With r2SCAN+rVV10 and r2SCAN, we obtain for CsTbCdTe₃ (Cmcm, no. 63) a mean longitudinal polar phonon of 16 meV.
Calculations on HfFeRuGe (F4̄3m, no. 216) with r²SCAN (remark: without LO-TO splitting) yield a highest zone-center phonon frequency of 254 cm⁻¹.